rhombohedral MgCN2 (R-3m, no. 166), -2% biaxial strain in the (0001) plane by G0W0+BSE => E_b (lowest direct exciton) 1.726 eV, refractive index at 589 nm including excitonic effects 1.835
CdSbS2Br (C2/m) by DFT (PBEsol) => softest optical mode frequency at q = 0 (negative if unstable) 35.30 1/cm, mean clamped-ion dielectric constant 9.130, direction-averaged n(0) 3.022
B-Ta2O5 by HSE06 hybrid DFT => heat of formation -2.9 eV per atom; vs expt.: Ta2O5 (β, orthorhombic): formation enthalpy -2047.3 kJ/mol, or -3.0313 eV/atom
cubic Mg2HgPb (Fm-3m, no. 225) by DFT-LDA => bulk modulus K 54 GPa
tetragonal MoNi (P4/nmm, no. 129) by HSE06 hybrid DFT => mean atomic volume 13 Å3/atom
tetragonal CoPtSi4 (P4/mmm, no. 123) by HSE06 hybrid DFT (remark: doubtful) => mean density of states in a window of roughly ±0.4 eV centred on E_F 0.214 states/eV per atom
monoclinic Y3Sc5O4 (C2, no. 5) by optB86b-vdW => mean density of states in a window of roughly ±0.4 eV centred on E_F 0.729 states/eV per atom
MgPt3In2 (P-3m1) by MACE-MPA-0 (machine-learned potential) => softest optical mode frequency at q = 0 (negative if unstable) 41.49 1/cm